Compound, Case, Functional, Remark, IR intensity per cell with the field normal to the surface [km/mol]
bare Si(001)-2×1, "band of the antisymmetric Si-H stretch of SiH3 bonded to Sn (one mode per cell) at the reacting site after the step SiH4(g) → SiH3* + H* (at the two atoms of one dimer (bare Si and bare Sn)), in-plane cell area of 2.4 nm²", r2SCAN+rVV10, "not checked against measurements; this method's intensities are noisy on Si and Ge, and weak ones by twofold or more; the product may have lower forms", 0.0
a-SiO₂ with 4.1 surface OH sites per nm², "band of the antisymmetric C-H stretch of CH3 bonded to N (the higher in wavenumber of 2 such; 4 modes per cell) at the reacting site before the step O-H* + O-Hf(C5H5)(NMe2)2* → (O)2Hf(C5H5)(NMe2)* + HNMe2 (earlier: HfCp(NMe2)3 binds at O-H and loses NMe2 as HNMe2), in-plane cell area of 1.5 nm²", rev-vdW-DF2, "not checked against measurements; one small patch, and a learned potential made the glass", 17
β-Si₃N₄(0001) surface terminated with 6.0 NH₂ and 6.0 NH per nm², "band of the antisymmetric Si-N stretch of NH bonded to two Si (one mode per cell) at the reacting site after the step N-H* + SiMe3Cl → N-SiMe3* + HCl, in-plane cell area of 1.5 nm²", PBEsol, not checked against measurements; the product may have lower forms, 110